Calculated properties

[MACE-MPA-0 (machine-learned potential)] AgCuAl2O4 (P-6m2), ε_biax = -3.6% in the (0001) plane, all other strains zero: energy relative to the unstrained structure = 37.19 meV atom⁻¹, average in-plane stress (σxx + σyy)/2 (tensile > 0) = -16.72 GPa
[mBEEF] FrBiBr6 (R-3), ε_biax = +2.25% in the (11-20) plane, all other strains zero: energy relative to the unstrained structure = 1.572 meV atom⁻¹, average in-plane stress (σxx + σyy)/2 (tensile > 0) = 0.439 GPa
[DFT (PBEsol)] Al5P2AsSb2 (R3m), (0001) in-plane biaxial strain of -1%: energy relative to the unstrained structure = 2.199 meV atom⁻¹, average in-plane stress (σxx + σyy)/2 (tensile > 0) = -1.475 GPa
[DFT (PBEsol)] ZnBeSe2 (I-42d), under +4.5% shear between [110] and [001]: energy relative to the unstrained structure = 6.274 meV atom⁻¹, shearing stress (τ) = 2.302 GPa
[DFT (PBEsol)] Cd2Zr3O8 (C2/m), uniaxial strain ε = -1.6% along [001]: energy relative to the unstrained structure = 1.972 meV atom⁻¹, uniaxial stress (tension positive) = -2.714 GPa
[r²SCAN+D4] Cu3AgCl4 (I-42m), +1.6% biaxial strain in the (001) plane: energy relative to the unstrained structure = 0.550 meV atom⁻¹, average in-plane stress (σxx + σyy)/2 (tensile > 0) = 0.274 GPa
[PET-MAD-S 1.6 (machine-learned potential)] In2GeTe (I-42d), (001) in-plane biaxial strain of -0.8%: energy relative to the unstrained structure = 0.720 meV atom⁻¹, average in-plane stress (σxx + σyy)/2 (tensile > 0) = -0.446 GPa
[PET-OMAD-S (machine-learned potential)] CdInPS (R3m), uniaxial strain ε = -2.4% along [0001]: energy relative to the unstrained structure = 3.941 meV atom⁻¹, uniaxial stress (tension positive) = -2.077 GPa